Computed values

Within DFT (r2SCAN), CePtSi2 in Cmcm, No. 63 is found to have a mean imaginary part of the interband dielectric function from 800 to 2500 nm of 36.
Within DFT (r2SCAN), Zr3CuGa3 in C2/m, No. 12 is found to have a main component Vzz of the EFG tensor at Cu of 2.43 ×10²¹ V/m², an asymmetry parameter of the electric field gradient at Cu of 0.05, an absolute value of the nuclear quadrupole coupling constant of copper of 12.9 MHz and a highest pure quadrupole resonance frequency of copper of 6.48 MHz.
Eu3O4Br in Cmcm was studied in DFT (r2SCAN), where its saturation magnetisation μ_0M_s equals 1.43 T.
Within DFT (r2SCAN), SrPt4Sn12 in Im-3, No. 204 is found to have a volume-normalised absorption cross-section of a small spherical particle in water over 400–700 nm of 14 μm²/μm³ and a volume-normalised absorption cross-section of a small spherical particle in water over 700–1350 nm of 5.3 μm²/μm³.